We ran PBEsol (partly with r2SCAN force constants) + T-matrix and Boltzmann transport on a Ca substitutional on C in zincblende SiC (charge +3, 1 unpaired electron, Ca relaxed off the site, no free-carrier scattering) (remark: the same calculation in r2SCAN missed its lab check on dopants that give free carriers; the defect's scattering is probably a little low; leaves out scattering by the defect's spin or reorientation; may not be converged in the phonon mesh; from a small supercell, whose images affect the defect strongly) and found that its κ$_{lat}$(300 K) at a defect concentration of 1×10¹⁷ cm⁻³ is 480 W m-1 K-1, its k$_{L}$ (300 K, defect conc. 1e18 cm⁻³) is 456 W m-1 K-1, its k$_{L}$ (300 K, defect conc. 1e19 cm⁻³) is 340 W m-1 K-1 and its 300 K lattice thermal conductivity at a defect density of 1E20 cm-3 is 159 W m-1 K-1.